First-principles data

pyrochlore Mn₂In₂O₇ was studied in r2SCAN (remark: without scattering by spins), where its lattice thermal conductivity along a at 300 K by the Boltzmann equation in r2SCAN equals 3.14 W/(m K), its lattice thermal conductivity along b at 300 K by the Boltzmann equation in r2SCAN equals 3.14 W/(m K), its lattice thermal conductivity along c at 300 K by the Boltzmann equation in r2SCAN equals 3.14 W/(m K), its mean lattice thermal conductivity with one isotope of each element at 300 K by the Boltzmann equation in r2SCAN equals 3.15 W/(m K) and its lattice thermal conductivity in its best direction at 300 K by the Boltzmann equation in r2SCAN equals 3.14 W/(m K).
Within r2SCAN, Ho3Al4 (space group Immm) (remark: 4f moments left out; the magnetic order is undecided) is found to have a largest atomic moment of 0.17 μB, a magnetisation of 0.07 T, a size of the spin polarisation at Fermi level of 23 % and a lead of parallel spins over the best other order of 2 meV per magnetic atom.
Within r2SCAN, TiCrC₂ (space group P6₃/mmc) is found to have a formation energy of -0.43 eV/atom.
Sc₅Se₆ (space group C2/m) was studied in r2SCAN, where its formation energy equals -1.92 eV/atom.